First-principles data

formula	space group	method	remark	highest phonon wavenumber at q = 0 (without LO–TO splitting) [cm^-1]
Rh5AgP	P4/mmm, tetragonal	PET-OMat-S (machine-learned potential)	without LO-TO splitting	333
Cd3Zn5S4Se4	P3m1	PBEsol	without LO-TO splitting	329
Hg3Zn3S2Se4	P3m1, trigonal	PBEsol	without LO-TO splitting	306
RaSiCl6	R-3, rhombohedral	PBEsol	without LO-TO splitting	393